First-principles data

RPBE//r2SCAN+rVV10 predicts that the etch step (*O)(*Si)(*SiCl)SiCl + HCl(g) → (*O)(*Si)SiCl2 + *SiHCl (HCl breaking the Si-Si dimer bond; O inserted in one of its back bonds) on Cl-Si(100) surface (2×1, 1 Cl on each dimer atom) (simulation cell of 1.18 nm²) (remark: not checked against measurements) has an E_ads of the reactant (negative if bound) of 0.04 eV and a product energy relative to the separated reactants of 0.36 eV. rev-vdW-DF2//r2SCAN+rVV10 predicts that the reaction Y-O-H* + ZnEt2 → Y-O-ZnEt* + C2H6 (next cycle's ligand exchange; following O-H* + YCp3 → O-Y(C5H5)2* + CpH and then O-Y(C5H5)2* + H2O → O-Y(C5H5)(OH)* + CpH and then O-Y(C5H5)(OH)* + H2O → O-Y(OH)2* + CpH; the grafted Y is bonded to three O and one OH of the surface) on α-cristobalite SiO2(101) with 4.9 single silanols per nm² (1.63 nm² cell) (remark: not checked against measurements; a surface group had already gained or lost an atom, unlike in the equation; the reference surface relaxed to a lower form; the starting fragment isn't quite the equation's) has an E_ads before reaction (negative = bound) of -0.81 eV, a final-state energy with the by-product desorbed, referenced to the isolated reactants of -1.07 eV, a reaction energy from isolated reactants to adsorbed products (before desorption) of -1.32 eV and an energy required to desorb the gaseous product of 0.25 eV. r2SCAN+rVV10 gives the etch step (*Ge)(*GeH)2GeH + HCl(g) → (*GeH)2GeHCl + *GeH (HCl breaking the Ge-Ge back bond) on slab of Ge(110) whose top-layer atoms are each capped with one H (simulation cell of 1.36 nm²) (remark: not checked against measurements) an E_ads of the reactant (negative if bound) of -0.14 eV and a product energy relative to the separated reactants of -0.06 eV.